Calculated properties

Q: What does r2SCAN+rVV10 give for tetragonal MoNbAl2 (P4/mmm)?
A: The resistivity times mean free path, ρλ (in the basal plane) is 7.633 10⁻¹⁶ Ω m² and the resistivity times mean free path, ρλ (along c) is 8.749 10⁻¹⁶ Ω m².

Task: estimate the PBEsol result for RhAgCu4 (P4/mmm).
Answer: resistivity times mean free path, ρλ (in the basal plane) 7.363 10⁻¹⁶ Ω m², resistivity times mean free path, ρλ (along c) 14.01 10⁻¹⁶ Ω m², Poisson's ratio (Hill average) 0.374, longitudinal speed of sound in a polycrystal 4.775 km/s, transverse speed of sound in a polycrystal 2.141 km/s and elastic Debye temperature 308.6 K

Q: What does PBEsol give for tetragonal Cu2AgZn (P4mm)?
A: The resistivity times mean free path, ρλ (in the basal plane) is 7.132 10⁻¹⁶ Ω m² and the resistivity times mean free path, ρλ (along c) is 7.954 10⁻¹⁶ Ω m².

Q: What does PBEsol give for hexagonal TaZn5 (P-62m)?
A: The resistivity times mean free path, ρλ (in the basal plane) is 10.74 10⁻¹⁶ Ω m², the resistivity times mean free path, ρλ (along c) is 22.31 10⁻¹⁶ Ω m², the Poisson's ratio (Hill average) is 0.294, the longitudinal speed of sound in a polycrystal is 4.519 km/s, the transverse speed of sound in a polycrystal is 2.440 km/s and the elastic Debye temperature is 333.1 K.

Task: estimate the r2SCAN+D3(BJ) result for trigonal LiAgCu (P3m1) (at the lattice parameters of PdAgCu).
Answer: resistivity times mean free path, ρλ (in the basal plane) 7.382 10⁻¹⁶ Ω m² and resistivity times mean free path, ρλ (along c) 16.09 10⁻¹⁶ Ω m²

Q: What does PBEsol give for Mg2TiAl (P4/mmm) (on the lattice of Mg2TiSn)?
A: The resistivity times mean free path, ρλ (in the basal plane) is 15.42 10⁻¹⁶ Ω m² and the resistivity times mean free path, ρλ (along c) is 20.46 10⁻¹⁶ Ω m².

Q: What does r2SCAN give for tetragonal TiPd2Sb (P4/mmm)?
A: The resistivity times mean free path, ρλ (in the basal plane) is 19.93 10⁻¹⁶ Ω m² and the resistivity times mean free path, ρλ (along c) is 13.69 10⁻¹⁶ Ω m².

Task: estimate the PBEsol result for tetragonal Cu2PtIn (I4/mmm).
Answer: resistivity times mean free path, ρλ (in the basal plane) 8.282 10⁻¹⁶ Ω m², resistivity times mean free path, ρλ (along c) 7.283 10⁻¹⁶ Ω m², Poisson's ratio (Hill average) 0.380, longitudinal speed of sound in a polycrystal 4.175 km/s, transverse speed of sound in a polycrystal 1.836 km/s and elastic Debye temperature 253.5 K